Al3GaP2As2 (space group Pmm2) by r2SCAN meta-GGA => bulk modulus 83 GPa
Nb3Mo2Ru (space group P4/mmm) by GGA-PBEsol => bulk modulus 240 GPa
TaTi2Fe3Co3Si3 (space group Imm2) by GGA-PBEsol => bulk modulus 242 GPa
Ga4Se7S (space group P1) by GGA-PBEsol => bulk modulus 24 GPa
Sc8Zr2MgZn (space group I4/mmm) by MACE-MPA-0 (machine-learned potential) => bulk modulus 50 GPa
WMoS2Se2 (space group P-6m2) by BEEF-vdW => bulk modulus 36 GPa
YIrAl4Si2 (space group P4/mmm) by HSE06 hybrid DFT => bulk modulus 112 GPa
K6B2AsP3 (space group P1) by MACE-MPA-0 (machine-learned potential) => bulk modulus 19 GPa
Hf3TiCN3 (space group I4mm) by PET-OMat-S (machine-learned potential) => bulk modulus 247 GPa
BaPb2I6 (space group R-3m) by rVV10 => bulk modulus 16 GPa
ScPdCuSn (space group F-43m) by GGA-PBEsol => bulk modulus 128 GPa
CsK2I3 (space group P-3m1) by GGA-PBEsol => bulk modulus 11 GPa
SrCu2F6 (space group P-31m) by GGA-PBEsol => bulk modulus 72 GPa
KAgH3 (space group I4/mmm) by GGA-PBEsol => bulk modulus 19 GPa
TiCuAl6 (space group Fm-3m) by PET-OMAD-S (machine-learned potential) => bulk modulus 76 GPa
Hg8S3Se5 (space group R3m) by GGA-PBEsol => bulk modulus 54 GPa